[r²SCAN on HSE06 geometries] diamond cubic elemental silicon, pair made of an indium substitutional and an aluminum substitutional, charge -1, spin 1/2, about C3v symmetry, nucleus: Si with 4 Si at 2.34 to 2.36 Å, 6.17 Å from the atom with the most spin, mean of 3 alike: Voronoi spin population of the atom = 0.026 electrons